Calculated properties

Calculations on Ir(EtCp)(chd) adsorbed on Ir(100) (chd: 1,3-cyclohexadiene) with rev-vdW-DF2 (remark: an adsorbed state has a lower form, perhaps behind a barrier) yield a change in zero-point energy upon adsorption of -0.04 eV, an adsorbate net charge from Bader charge analysis of 0.27 e, a work function change upon adsorption at one adsorbate per 1.86 nm² of -1.39 eV and a highest harmonic wavenumber of the adsorbate of 3130 cm-1. Calculations on CH3C(CH3)C(CH3)CH3 on the Al/Ru-terminated (110) surface of RuAl with rev-vdW-DF2 yield a change in zero-point energy upon adsorption of -0.01 eV, an adsorbate net charge from Bader charge analysis of -0.26 e, a work function change upon adsorption at one adsorbate per 1.01 nm² of -0.77 eV and a highest harmonic wavenumber of the adsorbate of 3044 cm-1. With rev-vdW-DF2, we obtain for CH3CH2CH3 on θ-CuAl2(101), Al/Cu termination a change in zero-point energy upon adsorption of 0.01 eV, an adsorbate net charge from Bader charge analysis of -0.07 e, a work function change upon adsorption at one adsorbate per 1.41 nm² of -0.08 eV and a highest harmonic wavenumber of the adsorbate of 2995 cm-1. With rev-vdW-DF2, we obtain for Ni(acac)2 adsorbed on Al-terminated Ni2Al3(10-11) (acac: acetylacetonate) a change in zero-point energy upon adsorption of -0.1 eV, an adsorbate net charge from Bader charge analysis of -4.54 e, a work function change upon adsorption at one adsorbate per 1.93 nm² of -0.70 eV and a highest harmonic wavenumber of the adsorbate of 3106 cm-1. Calculations on Al(C2H5)2(MeCp) adsorbed on Al-terminated D023-ZrAl3(110) with rev-vdW-DF2 (remark: some starts fell apart, so it may be short-lived) yield a change in zero-point energy upon adsorption of -0.03 eV, an adsorbate net charge from Bader charge analysis of -0.52 e, a work function change upon adsorption at one adsorbate per 2.45 nm² of -0.32 eV and a highest harmonic wavenumber of the adsorbate of 3119 cm-1. With rev-vdW-DF2, we obtain for CH3C(CH2)OH on η2-CuAl(001) with mixed Al/Cu termination (cell axes ordered b < c < a) a change in zero-point energy upon adsorption of -0.02 eV, an adsorbate net charge from Bader charge analysis of -1.51 e, a work function change upon adsorption at one adsorbate per 1.23 nm² of -0.30 eV and a highest harmonic wavenumber of the adsorbate of 3516 cm-1. With rev-vdW-DF2, we obtain for Si(CH3)3(OH)(ads) on W(110) a change in zero-point energy upon adsorption of 0.01 eV, an adsorbate net charge from Bader charge analysis of -0.03 e, a work function change upon adsorption at one adsorbate per 1.14 nm² of -1.04 eV and a highest harmonic wavenumber of the adsorbate of 3478 cm-1. With rev-vdW-DF2, we obtain for CH3OH adsorbed on Al-terminated NiAl(100) a change in zero-point energy upon adsorption of 0.04 eV, an adsorbate net charge from Bader charge analysis of -0.18 e, a work function change upon adsorption at one adsorbate per 1.0 nm² of -0.70 eV and a highest harmonic wavenumber of the adsorbate of 3201 cm-1.